r2SCAN+rVV10//rev-vdW-DF2 predicts that the reaction Hf(N(CH3)2)Cp(NH)* → Hf(N(CH3)2)CpN* + H* on Hf/N-terminated HfN(100) (remark: the same calculation in rev-vdW-DF2 missed its lab check; the barrier may be too low, as DFT didn't follow the whole path) has an energy barrier for the surface reaction from the adsorbed initial state of 1.53 eV.
ωB97M-V/C-PCM//B3LYP-D4 gives the aqueous cleavage of the Si-O bond of Si(OH)2-O in the ring Si(OH)2O(SiH2O)4 (a cluster model of SiO2) by HF with H3PO4 (3 further explicit waters, etchant at 1 mol/L, its parts already together, associative path) (remark: this method missed its lab check) a Gibbs free energy of the reactant complex relative to the separated reactants at 25 °C of 10.0 kJ/mol, a ΔG at 25 °C from the separated reactants to the first transition state (Si–F bond formation with hydrogen transfer) of 46.9 kJ/mol, a G(first intermediate, adduct) − G(separated reactants) at 25 °C of 29.6 kJ/mol, a G_rel of intermediate 2 (adduct, 25 °C, reference: reactants at infinite separation) of 30.5 kJ/mol, a Gibbs energy ΔG of the Si–O bond-breaking transition state TS3 at 25 °C referenced to infinitely separated reactants of 34.4 kJ/mol and a Gibbs energy ΔG of the post-reactive complex relative to the reactants at infinite separation (25 °C) of 13.5 kJ/mol.
r2SCAN on HSE06 geometries predicts that the Hg_Sn defect in rutile stannic oxide (space group P4₂/mnm, no. 136) (charge 0, spin 1, about D2h symmetry, nucleus: O with 2 Sn at 2.04 Å and 1 Hg at 2.13 Å, 2.13 Å from the atom with the most spin, mean of 2 alike) has a nuclear quadrupole coupling constant of ¹⁷O of 8.19 MHz and a spin density integrated over the atom's Voronoi cell of 0.198 electrons.
r2SCAN+rVV10 gives a zero-bias junction of FE ZrO₂(001) (Pca2_1) with Ti-terminated TiN(111) on both sides (8 cation planes thick, rock-salt TiN strained to fit the film, abrupt single-domain model, polarization counted from cubic fluorite, polarized from bottom to top, with one O moved from the film's outermost layer into the electrode at the bottom interface, one per 80 Å², neutral cell, planes counted from the interface that the polarization points away from) (remark: not checked against measurements; an electrode reconstructed; the defect may be spread over several sites) a Fermi-level-referenced band shift from the defect at cation plane 7 of 0.01 eV and a Fermi-level-referenced band shift from the defect at cation plane 8 of 0.00 eV.
DFT (r2SCAN) predicts that a Si dangling bond (backed by three O) with Al in place of the Si near the interface of SiO2 on Si0.75Ge0.25(001) strained to Si (at a depth of 3.6 Å in amorphous SiO₂ from interface 2) (remark: one site in one model; not checked against measurements) has a passivation reaction energy (negative if exothermic) exchanging atoms with fcc Al and Si (Fermi level at mid-gap of Si0.75Ge0.25) of -2.08 eV.
r2SCAN-D4/SMD//B3LYP-D4 predicts that the aqueous cleavage of the Si-P bond of Si(OH)3-PH2 (a cluster model of phosphorus-doped silicon) by OH⁻ (3 further explicit waters, etchant at 1 mol/L, associative path) (remark: this method missed its lab check) has a Gibbs free energy of the reactant complex relative to the separated reactants at 25 °C of -19.2 kJ/mol, a ΔG at 25 °C from the separated reactants to the first transition state (Si–O bond formation with hydrogen transfer) of 36.2 kJ/mol, a G(first intermediate, adduct) − G(separated reactants) at 25 °C of 11.1 kJ/mol, a ΔG(separated reactants → Int2) at 25 °C, with the bond cleaved and a new substituent on the central atom of -41.6 kJ/mol, a ΔG(TS3, H transfer) vs. separated reactants at 25 °C of -39.7 kJ/mol and a Gibbs energy ΔG of the post-reactive complex relative to the reactants at infinite separation (25 °C) of -90.2 kJ/mol.
LC-ωPBE-D3(BJ)/SMD//B3LYP-D4 gives the reaction of HF₂⁻ with SiF₃-CH₂Cl in water that breaks the Si-C bond (cluster model of an as-made or post-plasma low-k film) (3 additional explicit water molecules, 1 M etchant, associative mechanism) (remark: this method missed its lab check; no saddle was found, so a constrained structure stands in for it) a relative Gibbs energy of TS1 (Si-F formation, 25 °C, separated reactants taken as zero) of 31.9 kJ/mol.
DFT (r2SCAN) gives Ar trapped at a vacancy of Ta in tantalum mononitride (space group P-62m, no. 189) (lowest-energy Ta site, Ar coordinated by 3 N and 1 Ta) a net Bader charge of argon of -0.16 e and a V_Bader(Ar) of 15.6 Å³.
rev-vdW-DF2 gives Sc substituting for one Si atom at a depth of 4.4 Å in Co/Si-terminated CoSi(100) a h_Sc above the clean-surface top atomic plane of -4.33 Å, a distance of Sc from the ideal lattice position of 0.07 Å, a shortest Sc–Co distance of 2.46 Å, a shortest Sc–Si distance of 2.73 Å, a Bader charge of the scandium atom of 1.29 e and a largest atomic displacement in the host lattice of 0.23 Å.
r2SCAN+rVV10//rev-vdW-DF2 gives Al(CH₃CH(CH₂)CH₃)3(ads) + CuI(ads) → Al(CH₃CH(CH₂)CH₃)3I(ads) + Cu(ads) on θ-CuAl₂(101) with mixed Al/Cu termination (remark: this method puts whole depositions too far uphill) a surface reaction energy ΔE, each adsorbate in its own cell of 0.17 eV.
hybrid DFT (HSE06) predicts that F_i near the a-Al₂O₃/a-InGaZn₄O₇ interface (0.9 Å into the amorphous Al2O3 from interface 1, bonded to 1 Al + 1 Ga + 1 Zn at charge -1, Fermi level at the VBM of amorphous InGaZn4O7, against F2 molecules) (remark: one site in one model; not converged with the cell's size; not checked against measurements) has a defect formation energy E_f for q = -1 of -0.29 eV.
DFT (r2SCAN) predicts that an In atom (with a share of the trapped electrons; neighbours O at 2.11, 2.13, 2.13 and 2.23 Å; nearest metal In at 3.07 Å; 2.0 Å from the defect) at an O vacancy (charge 0; the missing O was bonded to 3 In; nearest metals In at 1.6 Å, In at 2.0 Å, In at 2.1 Å, Zn at 3.6 Å and Zn at 3.6 Å) in a-In-Zn-O (cation ratio In:Zn = 2:1) (remark: not checked against measurements; a learned potential made the glass; with the core hole its sign may differ) has an initial-state indium 1s core-electron binding energy minus its mean value in the film without defects of 0.51 eV and a change in the atom's initial-state In 1s binding energy on introducing the defect of 0.54 eV.
r2SCAN+rVV10 predicts that Sr₅Ti₄O₁₃ in the Ruddlesden-Popper structure with lanthanum on strontium sites and aluminum on titanium sites (2 La and 2 Al in 2 formula units) (lowest-energy config. found, stress = 0, SG P-1) (remark: not checked against measurements; its symmetry isn't settled) has a ⟨Al–X⟩ bond length of 1.908 Å, a shortest bond distance involving aluminum of 1.881 Å, an effective coordination number of Al of 6, a maximum deviation of aluminum from its ideal crystallographic position of 0.00 Å and a maximum deviation of oxygen from its ideal crystallographic position of 0.16 Å.
r2SCAN+rVV10 gives an α-In2Se3-type monolayer of Ga2Se2Te (Se-Ga-Te-Ga-Se from the bottom) (in a form that is polar, but stacked as AbBaC, on the polar form's lattice) (remark: not checked against measurements; rough, as the gap is nearly or fully closed; the gap closes away from the polar form, so it's sensitive to the k-mesh; the polar form is unstable) a relative energy with respect to the polar structure of -0.87 meV per 5-atom cell.
DFT (r2SCAN) gives an In atom (bonded to 5 O; 2.94 Å from the defect) at an O vacancy holding two H (charge +2; as one H on metal and a hydroxyl; the missing O was bonded to 3 In and 1 Ga; nearest metals Ga at 2.0 Å, In at 2.1 Å, In at 2.2 Å, In at 2.4 Å and In at 3.6 Å) in a-In-Ga-O (cation ratio In:Ga = 3:1) (remark: such values missed their lab check, which had only other elements; a learned potential made the glass) a ¹¹⁵In C_Q of 232 MHz and an electric-field-gradient (EFG) asymmetry η of 0.78.
RPBE-D3//r2SCAN+rVV10 predicts that acetic acid adsorbed on bare diamond(100), with symmetric dimers (2×1) (not dissociated, surface concentration 0.99E14 cm-2) (remark: the same calculation in r2SCAN+rVV10 missed its lab check; at best metastable, as a reacted form is lower in r2SCAN+rVV10) has an E_slab+ads − E_slab − E_ads,free of -1.64 eV.
RPBE//rev-vdW-DF2 gives N₂O on Cl-precovered Ir(111) (7.8 Cl/nm²) (A = 1.03 nm²) (remark: the same calculation in rev-vdW-DF2 missed its lab check on clean surfaces; the search may have missed a lower arrangement of the layer; it binds differently on the clean surface) an adsorption energy penalty vs. the clean surface (positive = weaker binding) of -0.20 eV.
PBE0-D3(BJ)/SMD//B3LYP-D4 predicts that the aqueous cleavage of the Si-Br bond of Si(SiH3)3-Br (a cluster model of silicon after a halogen's etch) by HO2⁻ (keeping its O-O bond) (3 additional explicit water molecules, 1 M etchant, associative mechanism) (remark: this method missed its lab check) has a ΔG(separated reactants → intermediate adduct) at 25 °C of -53.1 kJ/mol.
RPBE on r2SCAN geometries predicts that Li_i in amorphous Cu₅₀Zr₅₀ (largest-void insertion with ionic relaxation, mean of the per-site values) (remark: the same calculation in r2SCAN missed its lab check; a learned potential made the glass; single hops understate the barrier to diffusion) has an Em of the easiest single hop of 0.57 eV.
RPBE ΔSCF on r2SCAN+rVV10 geometries predicts that an S atom (bonded to H and C, and to 2 Ta of the surface) of intact adsorbed EtSH on uncovered (110) face of tantalum (0.81 nm⁻² coverage) (remark: not checked against measurements; at best metastable, as a reacted form is lower) has a core-level S 2p3/2 binding-energy shift (relative to S bonded to H and C in gaseous EtSH, after adding the adsorbate-free surface's work function) of -0.72 eV.
DFT (PBEsol) predicts that the RuAl(110)/O-terminated α-quartz SiO₂(0001) coincidence interface with W substituted on Al sites (areal solute density 1/1.26 nm⁻², commensurate 10:6 surface cells, θ = 0°, ε(SiO₂) = 1.1%, -1%) (remark: not checked against measurements; an idealized interface, with no sites tried inside the SiO2; the partner has distorted; the interface was relaxed in a higher electronic state) has an E_seg at the most stable segregation site, relative to a substitutional site in bulk RuAl (negative if bound) of 0.62 eV.
DFT (PBEsol) gives tungsten silicide (space group I4/mmm, no. 139) (remark: not checked against measurements; may not be converged with the cell's size) an unbound Schottky defect formation energy per f.u. of 6.00 eV, a formation energy of a well-separated antisite pair of 8.72 eV and a Si Frenkel pair formation energy for well-separated defects of 7.93 eV.
PBEsol ΔSCF on r2SCAN+rVV10 geometries predicts that a surface Hf atom (bonded to 5 O, and to O of the adsorbate; 0.8 Å below the adsorbate-free surface's top heavy atom) beside intact adsorbed H2O on bare m-HfO₂(001) surface (0.95 nm⁻² coverage) (remark: its lab check passed, but had no case like this; the surface is metastable, as it has a lower form; its calibration, in a metal, may not carry over; at best metastable, as a reacted form is lower; less sure for a transition metal in a compound) has a Hf 4f7/2 binding energy (referenced to the vacuum level of the adsorbate-free surface, calibrated to one measured line) of 21.91 eV.
DFT (r2SCAN) predicts that Ga-doped Σ3 (112)[1-10] symmetric tilt grain boundary in bcc Mo (A = 0.73 nm² per solute) (remark: this method missed its lab check) has a min E_seg vs. substitutional solute in bulk Mo (E_seg < 0: segregation favored) of -0.18 eV.